First-principles data

| Formula | Symmetry | Case | Functional | Distance from Fe to N (the 4 nearest N) [Å] | Stretching force constant between Fe and N (the 4 nearest N) [eV/Å²] |
|---|---|---|---|---|---|
| BN | F-43m | Fe on B's site, charge -2, 3 unpaired electrons | DFT (r2SCAN) | 1.84 | 18.3 |